First-principles data

With r2SCAN + SOC, we obtain for trigonal Nb2AcCs3O8 in P-3m1 a spin splitting ΔEVB of 0.00 meV, a valence-band spin-splitting coefficient α of 0.00 eV Å, a spin-orbit-induced spin splitting in the conduction band of 0.00 meV and a spin-splitting coefficient αCB of 0.00 eV Å.

With r2SCAN + SOC, we obtain for orthorhombic calcium magnesium dioxide in Pmmn a spin splitting ΔEVB of 0.00 meV, a valence-band spin-splitting coefficient α of 0.00 eV Å, a spin-orbit-induced spin splitting in the conduction band of 0.00 meV and a spin-splitting coefficient αCB of 0.00 eV Å.

Calculations on orthorhombic LaHP2O7·3H2O in Aea2 with r2SCAN + SOC yield a spin splitting ΔEVB of 0.00 meV and a spin-orbit-induced spin splitting in the conduction band of 1 meV.

Calculations on C13H19N3O5 in P21 with r2SCAN + SOC yield a spin splitting ΔEVB of 0.00 meV and a spin-orbit-induced spin splitting in the conduction band of 0.00 meV.

With r2SCAN + SOC, we obtain for trigonal PbSr2Cs3Br9 in P-3m1 a spin splitting ΔEVB of 0.00 meV, a valence-band spin-splitting coefficient α of 0.00 eV Å, a spin-orbit-induced spin splitting in the conduction band of 0.00 meV and a spin-splitting coefficient αCB of 0.00 eV Å.

Calculations on CsNaThBr6 in P-31c with r2SCAN + SOC yield a spin splitting ΔEVB of 0.00 meV, a valence-band spin-splitting coefficient α of 0.00 eV Å, a spin-orbit-induced spin splitting in the conduction band of 0.00 meV and a spin-splitting coefficient αCB of 0.00 eV Å.

Calculations on trigonal Rh2Ra3H12 in P-3m1 with r2SCAN + SOC yield a spin splitting ΔEVB of 0.00 meV, a valence-band spin-splitting coefficient α of 0.00 eV Å, a spin-orbit-induced spin splitting in the conduction band of 0.00 meV and a spin-splitting coefficient αCB of 0.00 eV Å.

With r2SCAN + SOC, we obtain for RaAt2 in Fm-3m a spin splitting ΔEVB of 0.00 meV, a valence-band spin-splitting coefficient α of 0.00 eV Å, a spin-orbit-induced spin splitting in the conduction band of 0.00 meV and a spin-splitting coefficient αCB of 0.00 eV Å.

With r2SCAN + SOC, we obtain for triclinic PdTeBr2 in P-1 a spin splitting ΔEVB of 0.00 meV, a valence-band spin-splitting coefficient α of 0.00 eV Å, a spin-orbit-induced spin splitting in the conduction band of 0.00 meV and a spin-splitting coefficient αCB of 0.00 eV Å.

With r2SCAN + SOC, we obtain for C12H8N2O6S in Pmn21 a spin splitting ΔEVB of 0.00 meV and a spin-orbit-induced spin splitting in the conduction band of 0.00 meV.

Calculations on monoclinic SnPdS4 in C2/m with r2SCAN + SOC yield a spin splitting ΔEVB of 0.00 meV, a valence-band spin-splitting coefficient α of 0.00 eV Å, a spin-orbit-induced spin splitting in the conduction band of 0.00 meV and a spin-splitting coefficient αCB of 0.00 eV Å.

Calculations on monoclinic SrGeAs2O8 in C2/m with r2SCAN + SOC yield a spin splitting ΔEVB of 0.00 meV, a valence-band spin-splitting coefficient α of 0.00 eV Å, a spin-orbit-induced spin splitting in the conduction band of 0.00 meV and a spin-splitting coefficient αCB of 0.00 eV Å.